Simulation summary

RhScZn4 (No. 216), uniaxially strained by +2.4% along [001] by sX-LDA -> calculated smallest direct gap 0.598 eV
TeZn (No. 181), +2.4% isotropic strain within the (11-20) plane by DFT-PBEsol -> calculated smallest direct gap 0.448 eV; vs measured: unstrained TeZn (F-43m): band gap 2.28 eV (298 K)
bromellite (BeO), uniaxially strained by -1% along [1-100] by SG4 -> calculated smallest direct gap 7.473 eV; vs measured: unstrained BeO (P63mc): band gap 10.6 eV
MgTe6Zn5 (No. 156) by hybrid DFT (HSE06) -> calculated smallest direct gap 2.262 eV